Q: What does HSE06 give for the (001) face of chalcopyrite CuGaTe2 (terminated by half a plane of Te, with CuGa beneath, from the bulk band edges)?
A: The IP is 4.70 eV.

Q: What does r²SCAN+rVV10 give for the (101) face of tetragonal CsPb2Cl5 (terminated by half a plane of Cl, with Cl and Pb beneath, from the bulk band edges)?
A: The IP is 7.03 eV.

Q: What does HSE06 give for the (121) face of S3 Sc1 Y1 [Pnma] (S-terminated, with 2 S, S and S beneath, from the bulk band edges)?
A: The IP is 6.67 eV.

Q: What does r2SCAN give for the (10-10) face of Ga1 Mn1 S7 Sm3 [P63] (terminated by half a plane of Mn, with 2 S beneath, from the bulk band edges) (remark: 4f levels left out)?
A: The IP is 4.96 eV.

Task: estimate the r2SCAN result for the (010) surface of Ba3In2(PO4)4 [P21/c] (ending in 2 O over O, from the bulk band edges).
Answer: IP 6.78 eV

Q: What does r2SCAN give for the (11-20) face of Er1 H3 O3 [P63/m] (terminated by 2 H, with O and O beneath, from the bulk band edges) (remark: 4f levels left out)?
A: The IP is 5.77 eV.

Q: What does HSE06 give for the (111) surface of LaY3O6 [Ia-3] (ending in 3 O over 6 O, from the bulk band edges)?
A: The IP is 6.42 eV.

Task: estimate the HSE06 result for the (011) face of weberite-type Ag2NiGaF7 (terminated by 2 F (out of 3 F), with F beneath, from the bulk band edges).
Answer: IP 8.34 eV

Task: estimate the r2SCAN result for the (10-1) face of P5 Y1 [P21/m] (P-terminated, with YP2 beneath, from the bulk band edges).
Answer: IP 5.01 eV

Q: What does HSE06 give for the (10-10) face of Ga1 Na3 P4 Sr3 [P63mc] (Sr-terminated, with 2 Na beneath, from the bulk band edges)?
A: The IP is 2.52 eV.

Task: estimate the r²SCAN+rVV10 result for the (11-20) face of Br4 Ga1 K1 [R3c] (terminated by 2 Br, with Br beneath, from the bulk band edges).
Answer: IP 7.51 eV

Task: estimate the r2SCAN result for the (010) surface of K3NpO4(OH)2·2H2O [P21/c] (ending in H over KO, from the bulk band edges).
Answer: IP 5.11 eV